Simulation summary

crystal & space group & system & functional & result \\
\hline
TaIrCu4 & F-43m & neutral Ta-on-Ir antisite, 24-atom cell & r²SCAN & DOS near EF (about ±0.4 eV) 0.606 states/eV per atom \\
CrW8 & I4/mmm, No. 139 & - & HSE06 & DOS near EF (about ±0.4 eV) 0.382 states/eV per atom \\
Ti2Hf2N3 & P-1, No. 2 & neutral Hf-on-Ti antisite, 35-site supercell & HSE06 & DOS near EF (about ±0.4 eV) 0.324 states/eV per atom \\
CoLa4Mg & F-43m, No. 216 & Ni replacing Co, 1/4 substitution & OFR2 & DOS near EF (about ±0.4 eV) 1.171 states/eV per atom \\
CaRuB & P4/nmm & neutral B vacancy, 24-atom cell & PBEsol & DOS near EF (about ±0.4 eV) 0.734 states/eV per atom \\
GaFe6Ge & P-6m2, No. 187 & - & AM05 & DOS near EF (about ±0.4 eV) 0.768 states/eV per atom; spin polarization P close to the Fermi level -24.67 %; maximum local spin moment 2.211 μB \\
Al2Ti3 & R-3m, No. 166 & neutral interstitial C atom, 35-site supercell & r²SCAN & DOS near EF (about ±0.4 eV) 0.613 states/eV per atom; spin polarization P close to the Fermi level -7.41 %; net magnetic moment of the simulation cell (spin only) 10.18 μB; maximum local spin moment 0.903 μB \\
MoW3Ta3 & R3m, No. 160 & - & HSEsol & DOS near EF (about ±0.4 eV) 0.503 states/eV per atom \\